First-principles data

When a Ga atom (neighbours O at 1.83, 1.98, 2.10 and 2.21 Å; H at 1.56 Å; nearest metal Ga at 2.95 Å; 1.56 Å from the defect) at an O vacancy holding two H (charge 0; as two H on metals; the missing O was bonded to 3 Ga; nearest metals Ga at 1.9 Å, Ga at 2.3 Å, Ga at 2.4 Å, Ga at 2.9 Å and Ga at 3.0 Å) in non-crystalline In-Ga oxide of metal composition In:Ga = 1:2 is calculated with HSE06 on r2SCAN geometries (remark: such values missed their lab check; a learned potential made the glass), the quadrupole interaction constant C_Q of the ⁷¹Ga nucleus is -44.0 MHz and the quadrupolar asymmetry is 0.24.

When a Ga atom (bonded to 5 O; 3.77 Å from the defect) at an O vacancy holding two H (charge 0; as two H on metals; the missing O was bonded to 3 Ga; nearest metals Ga at 1.8 Å, Ga at 2.1 Å, Ga at 2.2 Å, Ga at 3.1 Å and Zn at 3.4 Å) in non-crystalline Ga-Zn oxide of metal composition Ga:Zn = 5:1 is calculated with HSE06 on r2SCAN geometries (remark: such values missed their lab check; a learned potential made the glass), the quadrupole interaction constant C_Q of the ⁷¹Ga nucleus is -21.6 MHz.

When a Ga atom (bonded to 5 O at 1.88 to 2.00 Å) in non-crystalline In-Ga oxide of metal composition In:Ga = 1:5 (quenched sample no. 7, free of defects) is calculated with r2SCAN with semicore states (remark: such values missed their lab check; a learned potential made the glass), the quadrupole interaction constant C_Q of the ⁷¹Ga nucleus is 4.1 MHz.

We ran LAK on r2SCAN geometries on a Ga atom (bonded to 4 O; to 5 O without the defect; 2.46 Å from the defect) at interstitial H (charge -1; as a hydroxyl; nearest metals Ga at 2.4 Å, In at 2.4 Å, Ga at 2.5 Å, Zn at 2.6 Å and Ga at 2.7 Å) in non-crystalline In–Ga–Zn oxide with [In]:[Ga]:[Zn] = 1:4:1 (remark: such values missed their lab check; a learned potential made the glass; metals trap two of the electrons, and in HSE06 such forms are almost never as stable as charge +1) and found that its quadrupole interaction constant C_Q of the ⁷¹Ga nucleus is 15.8 MHz.

We ran HSE06 on r2SCAN geometries on a Ga atom (bonded to 5 O; to 4 O without the defect; 2.38 Å from the defect) at interstitial H (charge -1; as a hydroxyl; nearest metals Ga at 2.4 Å, Ga at 2.6 Å, Ga at 2.6 Å, Ga at 2.7 Å and Ga at 2.8 Å) in amorphous Ga2O3 (remark: such values missed their lab check; a learned potential made the glass; metals trap two of the electrons; includes a lasting rearrangement of the glass) and found that its quadrupole interaction constant C_Q of the ⁷¹Ga nucleus is 19.5 MHz.

When a Ga atom (bonded to 5 O; 3.80 Å from the defect) at an O vacancy holding one H (charge +1; as H on metal; the missing O was bonded to 1 In, 1 Ga and 1 Zn; nearest metals In at 1.7 Å, Zn at 2.1 Å, Ga at 2.4 Å, In at 3.2 Å and In at 3.4 Å) in non-crystalline In–Ga–Zn oxide with [In]:[Ga]:[Zn] = 2:3:1 is calculated with r2SCAN meta-GGA (remark: such values missed their lab check; a learned potential made the glass; includes a lasting rearrangement of the glass; the sign means little, as η is near 1), the quadrupole interaction constant C_Q of the ⁷¹Ga nucleus is 10.3 MHz and the quadrupolar asymmetry is 0.93.

When a Ga atom (bonded to 5 O; 3.51 Å from the defect) at an O vacancy with one H 3.3 Å away (charge -1; as H on metal; the missing O was bonded to 1 In and 2 Ga; the metals nearest to the vacant site are In at 1.5 Å, Ga at 1.7 Å, Ga at 2.7 Å, Ga at 3.5 Å and In at 3.7 Å) in amorphous In-Ga oxide (In:Ga = 1:1) is calculated with LAK on r2SCAN geometries (remark: such values missed their lab check; a learned potential made the glass; metals trap two of the electrons, and in HSE06 such forms are almost never as stable as charge +1; the sign means little, as η is near 1), the quadrupole interaction constant C_Q of the ⁷¹Ga nucleus is -13.2 MHz.